DFT results

crystal  space group  theory  mean longitudinal polar phonon [meV]
ordered GeTe0.5Se0.5  Pmc21  r2SCAN+rVV10 and r2SCAN  17
ZnIn2S4  R3m  r2SCAN+rVV10 and r2SCAN  32
LaZnPO  P4/nmm  r2SCAN meta-GGA  42
La2AgInS5  Cmc21  r2SCAN meta-GGA  30
cristobalite-like GeSe2  I-42d  r2SCAN+rVV10 and r2SCAN  22
KP  P212121  r2SCAN+rVV10 and r2SCAN  19
Pt2SnSe6  C2/m  r2SCAN+rVV10 and r2SCAN  20
BaCuSi2P3  P21/m  r2SCAN meta-GGA  22
LaCuS2  P21/c  r2SCAN meta-GGA  31
zinc blende AlN  -  r2SCAN meta-GGA  113
LaCuOSe  P4/nmm  r2SCAN meta-GGA  36
PbHfS3  Pnma  r2SCAN meta-GGA  27